Simulation summary

[PBEsol] Al2AsSb (Cm), (010) surface, 7.9 Å film: mean distance to the nearest neighbour = 2.592 Å, distance between the film's outermost nuclei = 5.758 Å, shortest distance between two atoms = 2.491 Å